Crystal & Case & Method & Remark & Result \\
\hline
a-SiO$_2$ (4.1 OH/nm²) & surface O atom (bonded to Si, and to Si of the adsorbate; 0.6 Å below the adsorbate-free surface's top heavy atom; one of 3 alike) beside the adsorbed product of the step O-H* + (O)2SiHCl* → (O)3SiH* + HCl (earlier: SiHCl3 binds at O-H and loses Cl as HCl, then the grafted group loses Cl as HCl to another O-H), θ = 0.69 nm⁻² & r2SCAN ΔSCF on r2SCAN+rVV10 geometries & its lab check passed, but had no case like this; one small patch, and a learned potential made the glass; the surface is metastable, as it has a lower form; the product may have lower forms & O 1s core ionization energy (relative to the vacuum level of the surface with no adsorbate, calibrated using one experimental peak) 538.32 eV; O 1s CLS relative to the substrate component 0.12 eV; initial-state component of the O 1s binding energy shift with respect to the substrate line 0.02 eV; core-hole screening contribution to the O 1s BE shift relative to the substrate signal 0.10 eV \\
bare m-HfO$_2$(001) surface & surface O atom (bonded to 2 Hf, and to Mo of the adsorbate; 0.1 Å above the adsorbate-free surface's top heavy atom) beside reacted MoO2Cl2 (split into ClMoO2 (on Hf and O) and Cl (on Hf)), θ = 0.95 nm⁻² & PBEsol ΔSCF on r2SCAN+rVV10 geometries & its lab check passed, but had no case like this; the surface is metastable, as it has a lower form; other products may be lower & O 1s core ionization energy (relative to the vacuum level of the surface with no adsorbate, calibrated using one experimental peak) 536.42 eV; O 1s CLS relative to the substrate component 0.23 eV \\
a-Al$_2$O$_3$ (7.2 OH/nm²) & surface O atom (bonded to 2 H and Al; donating an H bond to Cl; 0.2 Å below the adsorbate-free surface's top heavy atom) beside reacted SiMe3Cl (split into C3H9Si (on O) and Cl (with no bond to the surface)), θ = 0.90 nm⁻² & PBEsol ΔSCF on r2SCAN+rVV10 geometries & its lab check passed, but had no case like this; one small patch, and a learned potential made the glass; the surface is metastable, as it has a lower form; other products may be lower & O 1s core ionization energy (relative to the vacuum level of the surface with no adsorbate, calibrated using one experimental peak) 539.26 eV; O 1s CLS relative to the substrate component 3.22 eV \\